DFT results

formula	space group	theory	C_abs/V of a small sphere in water (400–700 nm) [μm²/μm³]	C_abs/V of a small sphere in water (700–1350 nm) [μm²/μm³]
TaVPt₂	P4/mmm	r2SCAN	12	4.2
La₂Cu₂Ge₃	Cmcm	r2SCAN	12	4.8
LiV₆O₁₃	C2/m	r²SCAN+U	7.2	5.0
Sc2Pd3Au3	R32	r2SCAN	13	5.8
SrMgPt₂Ga₂	P3̄m1	r2SCAN	27	4.0
Pt₆AlGe	P4/mmm	r2SCAN	8.2	2.1
HfZr₂NbO	P4/mmm	r2SCAN	15	4.2
Fe3Ni4	I4/mmm	r2SCAN	14	4.4
SrPb₂As₂	R3̄m	r²SCAN+rVV10	5.4	1.4
Pd₂Zn₂In	P4/mbm	r2SCAN	20	5.1
Ca₅RhPd₄	P4/mmm	r2SCAN	38	4.4
TiRhAu	Imm2	r2SCAN	7.6	4.4
CaCuZn₃	Cmcm	r2SCAN	17	4.0
Sc₃Ru₂Zn	P3̄m1	r2SCAN	16	6.3
Au₂Al	Cmc2₁	r2SCAN	11	2.4
Ta₄CN	C2/m	r2SCAN	14	6.2